Relaxed structures from a DFT study of these cases:
- bulk polar (Pca21) Hf0.5Zr0.5O2; ordered alloy, stress-free
- bulk rock-salt TiN; stress-free
- a shorted capacitor of polar (Pca21) Hf0.5Zr0.5O2 (001) between Ti-ended TiN(111) electrodes; 8 cation planes thick, ordered alloy, rock-salt TiN strained to fit the film, abrupt single-domain model

They can include metastable forms, forms that only their symmetry keeps from distorting, and reference structures, such as a clean host or a free molecule. Many lattices were held, and may come from another functional. Learned potentials proposed many of the starting structures, and made any amorphous part.

A periodic stack of film and electrode (24 Hf, 30 N, 96 O, 10 Ta, 30 Ti and 24 Zr atoms), relaxed in r2SCAN+rVV10 with its third lattice vector free:
214
Lattice="5.2453 0 0 0.0046 15.1053 0 -1.2799 5.8007 30.2025" pbc="T T T"
Hf 5.211 9.896 0.037
Zr 2.588 12.552 0.06
O 0.818 1.485 0.691
O 3.472 5.891 0.652
O 0.838 6.569 0.716
O 3.438 0.796 0.784
O 3.485 10.938 0.779
O 0.846 11.53 0.774
O 4.107 3.463 1.051
O 1.471 3.91 1.059
O 4.122 8.524 1.12
O 1.466 13.942 1.125
O 1.484 8.936 1.228
O 4.141 13.572 1.197
Hf 0.221 2.509 2.427
Zr 2.849 4.882 2.426
Hf 0.254 7.565 2.493
Zr 2.861 9.916 2.531
Hf 0.238 12.592 2.503
Zr 2.86 14.939 2.516
O 4.611 0.849 3.223
O 1.966 1.542 3.161
O 4.615 5.869 3.158
O 1.99 6.571 3.175
O 4.643 10.896 3.226
O 2.008 11.626 3.2
O 3.904 3.505 3.654
O 1.262 3.893 3.656
O 3.934 8.522 3.716
O 3.93 13.56 3.745
O 1.275 13.966 3.728
O 1.288 8.928 3.756
Zr 2.521 2.508 4.979
Hf -0.098 4.856 4.966
Zr 2.525 7.545 5.026
Hf -0.094 9.895 5.034
Zr 2.526 12.586 5.044
Hf -0.103 14.93 5.023
O 0.756 1.526 5.693
O 3.393 5.827 5.661
O 0.754 6.555 5.696
O 3.379 10.857 5.686
O 0.755 11.597 5.724
O 3.377 15.897 5.677
O 4.103 3.483 6.217
O 1.456 3.893 6.213
O 4.094 8.515 6.264
O 1.454 8.923 6.278
O 4.095 13.553 6.283
O 1.448 13.967 6.275
Hf 0.235 2.523 7.51
Zr 2.858 4.865 7.512
Hf 0.241 7.565 7.537
Zr 2.861 9.911 7.559
Hf 0.246 12.603 7.559
Zr 2.867 14.937 7.556
O 4.626 5.861 8.216
O 2.003 6.588 8.199
O 4.645 10.882 8.218
O 2.016 11.641 8.203
O 4.639 15.92 8.215
O 2.01 16.67 8.173
O 3.929 3.493 8.757
O 1.287 3.902 8.752
O 3.941 8.526 8.793
O 1.291 8.934 8.805
O 3.946 13.556 8.815
O 1.302 13.978 8.815
Zr 2.524 2.498 10.041
Hf -0.094 4.856 10.029
Zr 2.529 7.564 10.067
Hf -0.102 9.905 10.074
Zr 2.519 12.596 10.1
Hf -0.107 14.914 10.081
O 3.398 5.841 10.725
O 3.357 10.842 10.69
O 0.735 11.628 10.731
O 3.368 15.877 10.711
O 0.732 16.652 10.689
O 0.772 6.546 10.778
O 4.094 3.492 11.28
O 1.448 3.888 11.273
O 4.09 8.516 11.323
O 1.451 8.931 11.328
O 4.08 13.542 11.358
O 1.431 13.982 11.36
Hf 0.217 2.5 12.538
Zr 2.839 4.859 12.543
Hf 0.244 7.586 12.582
Zr 2.86 9.935 12.606
Hf 0.259 12.603 12.626
Zr 2.883 14.917 12.634
O 2.03 16.696 13.139
O -0.552 10.827 13.17
O 2.053 11.689 13.184
O 4.667 15.883 13.226
O 4.584 5.916 13.327
O 1.974 6.546 13.319
O 3.911 3.521 13.793
O 1.255 3.895 13.788
O 3.945 8.518 13.855
O 1.305 8.918 13.856
O 3.974 13.515 13.906
O 1.331 13.996 13.925
Zr 2.471 17.604 15.03
Hf -0.115 4.881 15.069
Zr 2.554 7.526 15.119
Hf -0.132 9.896 15.084
Zr 2.501 12.619 15.198
Hf -0.126 14.87 15.174
O 3.334 10.83 15.569
O 0.681 11.662 15.608
O 3.335 15.872 15.598
O 0.764 16.598 15.688
O 0.89 6.494 15.933
O 3.519 5.895 15.992
O 4.047 3.439 16.261
O 1.332 3.932 16.288
O 1.421 8.93 16.343
O 4.069 8.474 16.412
O 3.988 13.572 16.487
O 1.331 13.971 16.554
Zr 2.842 4.613 17.532
Hf 0.189 17.665 17.531
Hf 0.325 7.672 17.589
Zr 2.831 9.854 17.6
Hf 0.142 12.438 17.574
Zr 2.774 15.18 17.606
O -0.465 10.497 17.935
O 2.227 17.38 17.92
O 2 11.669 17.95
O -0.59 15.891 18.053
O 0.292 5.907 18.758
O 3.165 13.564 18.975
Ta -0.536 4.16 20.014
Ta -0.518 10.238 20.029
Ta 2.107 11.75 20.03
Ta 2.12 17.695 19.981
Ta -0.497 16.235 20.141
Ta 2.025 5.694 20.179
Ta 2.055 8.718 20.196
Ta -0.578 7.179 20.265
Ta -0.533 13.247 20.359
Ta 2.127 14.722 20.39
N 2.945 4.147 21.367
N 0.297 5.64 21.435
N 2.971 10.257 21.429
N 0.353 17.778 21.389
N 2.939 7.199 21.466
N 0.27 8.749 21.452
N 0.368 11.703 21.473
N 2.93 13.127 21.529
N 0.359 14.782 21.541
N 2.981 16.305 21.494
Ti 3.832 5.699 22.634
Ti 1.221 7.211 22.609
Ti 3.809 8.729 22.645
Ti 1.188 10.219 22.643
Ti 3.816 17.772 22.6
Ti 1.219 19.31 22.621
Ti 3.812 11.729 22.715
Ti 1.248 13.236 22.729
Ti 3.862 14.744 22.662
Ti 1.191 16.29 22.663
N 2.069 5.698 23.822
N -0.55 7.209 23.831
N 2.077 8.718 23.848
N -0.52 16.271 23.848
N 2.094 17.783 23.821
N -0.542 19.291 23.811
N -0.534 10.209 23.869
N 2.082 11.712 23.892
N -0.539 13.225 23.898
N 2.101 14.742 23.88
Ti 0.324 5.691 25.085
Ti 2.948 7.196 25.094
Ti 0.333 8.706 25.122
Ti 2.951 10.215 25.14
Ti 0.349 11.725 25.144
Ti 0.348 14.74 25.134
Ti 2.971 16.26 25.092
Ti 0.348 17.804 25.069
Ti 2.946 19.293 25.054
Ti 2.969 13.233 25.179
N 3.868 17.773 26.232
N 3.797 5.702 26.285
N 1.182 7.2 26.3
N 3.856 8.717 26.32
N 3.821 11.732 26.348
N 1.206 13.237 26.349
N 3.827 14.739 26.334
N 1.244 16.273 26.253
N 1.195 19.291 26.26
N 1.232 10.195 26.372
Ti -0.481 16.265 27.337
Ti 2.122 17.783 27.313
Ti -0.567 19.294 27.348
Ti 2.013 5.683 27.393
Ti -0.593 7.212 27.418
Ti 2.128 8.653 27.398
Ti -0.521 10.25 27.397
Ti 2.062 14.775 27.446
Ti 2.083 11.715 27.465
Ti -0.514 13.236 27.483
O 3.042 16.342 28.51
O 0.42 17.805 28.504
O 2.962 7.059 28.644
O 0.159 5.617 28.663
O 2.843 19.321 28.731
O 0.166 14.836 28.785
Hf 3.826 20.798 30.131
Zr 1.278 8.249 30.167
Hf 3.903 10.743 30.183
Zr 1.249 13.33 30.173

A periodic stack of film and electrode (24 Hf, 30 N, 96 O, 10 Ta, 30 Ti and 24 Zr atoms), relaxed in r2SCAN+rVV10 with its third lattice vector free:
214
Lattice="5.2453 0 0 0.0046 15.1053 0 2.3029 -1.2918 30.1813" pbc="T T T"
Hf 5.112 15.046 0.002
Hf 5.026 9.847 0.059
Zr 2.4 12.498 0.061
O 3.461 0.891 0.729
O 3.512 5.942 0.771
O 3.36 10.887 0.775
O 0.708 11.539 0.777
O 0.832 1.445 0.914
O 0.875 6.47 0.88
O 4.041 3.527 1.044
O 1.367 3.92 1.056
O 1.353 8.94 1.063
O 3.998 13.525 1.061
O 1.357 13.988 1.124
O 4.005 8.494 1.228
Zr 2.694 -0.043 2.445
Hf 5.341 2.6 2.439
Zr 2.724 4.96 2.4
Hf 5.376 7.551 2.476
Zr 2.707 9.873 2.478
Hf 5.319 12.609 2.475
O 4.453 0.938 3.237
O 4.452 10.966 3.249
O 1.842 11.625 3.177
O 1.825 1.556 3.279
O 4.47 5.949 3.273
O 1.871 6.579 3.287
O 3.748 3.583 3.672
O 1.118 3.935 3.687
O 1.128 8.954 3.706
O 3.748 13.658 3.664
O 1.106 13.988 3.691
O 3.776 8.59 3.765
Hf 5.014 -0.103 4.975
Zr 2.402 2.577 4.998
Hf 5.021 4.912 4.99
Zr 2.41 7.579 5.034
Hf 5.013 9.937 5.005
Zr 2.399 12.624 4.965
O 3.274 0.876 5.725
O 3.272 10.939 5.724
O 0.647 11.622 5.73
O 0.644 1.548 5.762
O 3.289 5.906 5.763
O 0.645 6.577 5.781
O 3.987 3.544 6.248
O 3.99 13.618 6.234
O 1.347 13.994 6.237
O 1.339 3.931 6.252
O 3.985 8.587 6.29
O 1.338 8.967 6.267
Zr 2.721 -0.114 7.511
Hf 5.349 2.567 7.528
Zr 2.722 4.915 7.536
Hf 5.357 7.613 7.538
Zr 2.729 9.972 7.535
Hf 5.359 12.652 7.509
O 1.859 1.585 8.242
O 1.864 11.67 8.24
O 4.469 0.896 8.278
O 4.474 5.95 8.299
O 1.852 6.615 8.28
O 4.497 10.968 8.266
O 3.785 3.56 8.782
O 1.143 3.939 8.788
O 3.794 8.605 8.812
O 1.154 8.977 8.809
O 3.792 13.626 8.791
O 1.144 14.017 8.789
Hf 5.03 4.92 10.042
Hf 4.994 -0.127 10.064
Zr 2.403 2.534 10.063
Zr 2.416 7.608 10.066
Hf 5.025 9.952 10.055
Zr 2.395 12.659 10.064
O 3.28 0.88 10.84
O 5.851 1.574 10.756
O 3.3 5.935 10.813
O 3.281 10.946 10.785
O 5.901 11.624 10.781
O 5.919 6.575 10.856
O 3.975 3.573 11.282
O 1.335 3.937 11.319
O 1.361 8.963 11.348
O 1.316 14.008 11.329
O 4.008 8.588 11.351
O 3.957 13.623 11.355
Hf 5.335 2.596 12.544
Zr 2.734 4.92 12.574
Hf 5.396 7.621 12.603
Zr 2.766 9.963 12.597
Hf 5.357 12.629 12.567
Zr 2.696 -0.156 12.696
O 1.799 1.607 13.165
O 4.531 10.911 13.341
O 1.871 11.648 13.329
O 4.489 5.971 13.412
O 1.85 6.575 13.427
O 4.378 1.027 13.525
O 3.836 3.583 13.768
O 1.062 14.013 13.831
O 1.208 3.9 13.86
O 3.863 8.554 13.894
O 1.244 8.978 13.898
O 3.86 13.492 13.875
Zr 2.477 2.357 14.98
Hf 5.085 4.868 15.077
Hf 5.02 9.901 15.124
Zr 2.317 12.758 15.107
Hf 4.722 -0.149 15.177
Zr 2.423 7.612 15.184
O 6.124 1.254 15.975
O 3.69 11.264 15.992
O 6.388 6.175 16.128
O 6.294 11.286 16.061
O 3.803 3.738 16.176
O 3.774 6.249 16.151
O 6.119 13.757 16.33
O 6.442 3.645 16.393
O 6.356 8.746 16.419
O 3.785 8.755 16.408
O 3.649 1.269 16.477
O 3.607 13.725 16.581
Zr 2.132 0.043 17.236
Hf 5.099 7.367 17.391
Hf 4.983 12.299 17.409
Hf 5.018 2.62 17.461
Zr 2.493 4.966 17.464
Zr 2.462 10.083 17.52
O 5.998 1.253 18.696
O 3.276 2.95 18.699
O 5.914 10.68 18.658
O 3.309 11.975 18.683
O 5.877 13.508 18.862
O 3.22 -0.071 18.962
Ti 4.138 10.407 19.906
Ti 1.552 2.939 20.033
Ti 4.118 4.424 20.006
Ti 6.712 5.948 20.032
Ti 6.675 8.994 20.013
Ti 1.594 11.965 20.027
Ti 6.686 -0.068 20.142
Ti 4.084 1.455 20.089
Ti 4.07 7.413 20.074
Ti 4.118 13.506 20.1
N 4.969 5.932 21.122
N 2.314 7.454 21.083
N 4.955 8.94 21.112
N 2.379 10.467 21.128
N 5.004 11.981 21.095
N 4.956 -0.067 21.208
N 2.363 1.438 21.199
N 5.013 2.936 21.174
N 2.371 4.438 21.168
N 2.354 13.509 21.164
Ti 5.853 7.435 22.332
Ti 3.209 8.97 22.29
Ti 5.821 10.477 22.335
Ti 3.24 -0.097 22.365
Ti 5.867 1.425 22.405
Ti 3.253 2.93 22.39
Ti 5.843 4.448 22.365
Ti 3.24 5.933 22.377
Ti 3.218 11.978 22.368
Ti 5.869 13.498 22.366
N 4.111 10.45 23.547
N 6.728 11.97 23.546
N 6.741 -0.063 23.613
N 4.103 1.453 23.645
N 6.722 5.931 23.633
N 4.096 7.426 23.607
N 6.724 8.941 23.57
N 4.113 13.507 23.578
N 6.724 2.941 23.666
N 4.109 4.442 23.652
Ti 2.382 10.474 24.641
Ti 4.999 11.998 24.648
Ti 4.956 8.919 24.687
Ti 2.329 13.509 24.693
Ti 4.967 -0.073 24.753
Ti 2.341 7.421 24.759
Ti 2.359 1.449 24.87
Ti 4.96 2.973 24.912
Ti 2.356 4.419 24.875
Ti 5.005 5.889 24.869
N 5.847 10.492 25.942
N 3.207 -0.181 26.006
N 5.809 1.349 26.046
N 5.852 7.496 26.04
N 3.202 9.006 25.973
N 3.236 11.99 25.959
N 5.862 13.468 25.984
N 3.265 2.943 26.102
N 5.899 4.5 26.139
N 3.261 5.976 26.099
Ta 4.089 10.511 27.231
Ta 6.744 11.975 27.246
Ta 6.708 -0.141 27.325
Ta 4.055 1.323 27.33
Ta 6.741 2.893 27.256
Ta 4.095 7.555 27.328
Ta 6.709 9.032 27.253
Ta 4.14 13.457 27.278
Ta 4.127 4.476 27.416
Ta 6.728 6.053 27.429
O 5.83 10.555 28.542
O 3.22 -0.332 28.619
O 3.213 9.094 28.557
O 5.959 13.355 28.622
O 5.858 7.69 28.721
O 3.3 12.005 28.654
Zr 4.719 6.069 29.985
Zr 4.782 1.248 30.127
Hf 7.429 3.711 30.062
